[LDA] As2 Sc1 Y1 [P4/mmm]: cell volume per atom = 21 Å3/atom
[optB88-vdW] Pb4 S1 Se4 Sn1 [C2/m]: cell volume per atom = 30 Å3/atom
[rev-vdW-DF2] B1 P2 Sb1 [P-3m1]: enthalpy of formation = 0.0 eV atom⁻¹
[PBE] Bi1 Mg2 Rb2 Sb1 [P4mm], fixed K2Mg2SbBi cell: lowest zone-center optical phonon frequency (negative if imaginary) = 57.55 cm^-1
[PBE] Al1 As1 Ga1 N1 [P-6m2]: mass per unit volume = 4.436 g/cm³, nearest-neighbor distance averaged over all atoms = 2.292 Å, unit-cell parameter a = 3.969 Å, c-axis lattice parameter = 5.094 Å, average distance from the As site to its 5 nearest neighbors = 2.394 Å
[PBE] K1 Li1 Te1 [P4/nmm], (001) plane strained biaxially by +2%, remaining dimensions unchanged: nearest-neighbor distance averaged over all atoms = 3.126 Å, d_min(K–first shell) = 3.572 Å, longest K bond length in the first coordination shell = 3.659 Å
[PET-MAD-S 1.6 (machine-learned potential)] tetragonal perovskite barium titanate, (100) plane strained biaxially by +1.5%, remaining dimensions unchanged: E(ε) − E(0) = 4.898 meV/atom, average in-plane stress (σxx + σyy)/2 (tensile > 0) = 3.831 GPa
[GLLB-SC] Ge3 O8 Zr1 [C222], +1% isotropic strain within the (001) plane: harmonic mean of the directional hole effective masses = 3.371 m_0
[PBE+D3] Se5 Te4 [P1], P1 configuration, 67% heteroatomic pairs (remark: doubtful: it includes the strain energy of another functional's geometry): energy difference ΔE with respect to the P1 arrangement having 89% dissimilar-atom pairs = 12.22 meV/atom
[LDA] Cd2 Se4 Te1 Zn3 [Imm2] (remark: doubtful: the gap is so narrow that the bands may be inverted): me* = 0.04 m_0
[PBE] Co4 Ga1 Tb1 [P6/mmm]: enthalpy of formation = -0.3 eV atom⁻¹
[GLLB-SC] SnSi4Ge5 [I-4], -1% uniaxial strain along [001]: me* = 0.27 m_0
[PBEsol] Co1 Cu1 O4 Ti1 [Imma], -1% isotropic strain within the (001) plane: E(ε) − E(0) = 1.777 meV/atom, average in-plane stress (σxx + σyy)/2 (tensile > 0) = -2.688 GPa
[optB86b-vdW] Co1 Fe1 Ni2 [Pmm2], +1% strain along the [001] axis, no transverse cell relaxation: N(E) within ~0.2 eV of EF = 1.039 states/eV per atom, mean Fermi speed = 2.605 10⁵ m/s, spin polarisation near the Fermi level = -68.01 %, maximum spin magnetic moment on a single atom = 2.589 Bohr magnetons, E(ε) − E(0) = 1.066 meV/atom, uniaxial normal stress (compression negative) = 3.258 GPa
[PET-OMat-S (machine-learned potential)] N2 Ta1 Ti1 [Imm2]: cell volume per atom = 10 Å3/atom
[PBEsol] Ag1 Mo1 [Cmmm], -1.2% [100] uniaxial strain: longest Ag bond length in the first coordination shell = 3.369 Å, mean strain normal to the load axis = 0.634 %